Calculated properties

r2SCAN+rVV10 run on hydroxylated α-cristobalite SiO2(101) (single silanols, 4.9 OH/nm²), band of the antisymmetric Si-O stretch of O bonded to La and two Si (mixed with the Si-O stretch of O bonded to La and Si; one mode per cell) at the reacting site before the step La-O-H* + Hf(NMe2)4 → La-O-Hf(NMe2)3* + HNMe2 (earlier: LaCp3 binds at O-H and loses Cp as CpH, then H2O replaces the grafted group's Cp with OH, releasing CpH (twice)), 1.6 nm² surface cell (remark: other bonds also changed, which the equation doesn't show) finished: mean length of the stretching bonds = 1.645 Å, Cartesian force constant between the bond's two atoms (along the bond) = 21.4 eV/Å², share of the named motion in the band = 42 %
rev-vdW-DF2 run on a-HfO2 (6.7 OH/nm²), band of the O-H stretch of hydrogen-bonded OH bonded to two Hf (the higher in wavenumber of 2 such; one mode per cell) at the reacting site after the step O-HfCl3* + H2O → O-HfCl2(OH)* + HCl (earlier: HfCl4 binds at O-H and loses Cl as HCl), 1.2 nm² surface cell (remark: one small patch, and a learned potential made the glass; the product may have lower forms) finished: mean length of the stretching bonds = 0.988 Å
r2SCAN+rVV10 run on clean Si(001)-(2×1) surface, band of the As-H stretch of AsH2 bonded to Si (the higher in wavenumber of 2 such; one mode per cell) at the reacting site after the step AsH3(g) → AsH2* + H* (at the two atoms of one dimer (bare Si and bare Sn)), 2.4 nm² surface cell (remark: the product may have lower forms) finished: mean length of the stretching bonds = 1.524 Å, Cartesian force constant between the bond's two atoms (along the bond) = 16.4 eV/Å²
r2SCAN+rVV10 run on bare Ru(0001), band of the antisymmetric C-H stretch of CH3 bonded to N (2 modes per cell) at the reacting site after the step NMe2* → NMe* + CH3* (earlier: NMe2 is adsorbed alone), 1.0 nm² cell (remark: the product may have lower forms) finished: mean length of the stretching bonds = 1.095 Å, Cartesian force constant between the bond's two atoms (along the bond) = 29.2 eV/Å²